Formula; System; Functional; Remark; Reaction entropy at 298 K and 1 bar [J/(mol K)]; Zero-point contribution to the reaction enthalpy [kJ/mol]
the gas-phase ligand exchange WHCl4 + AlH3 → WH2Cl3 + AlH2Cl; -; ωB97X-D3(BJ); a structure keeps a stray imaginary mode; 26.9; 3.1
reaction of Co(tmeda)Cl2 with NH2 in the gas phase to form Co(CH3N(CH2)CH2CH2N(CH3)CH3)Cl2 + NH3; tmeda: tetramethylethylenediamine; ωB97X-D3(BJ); spin-contaminated; -8.6; 7.8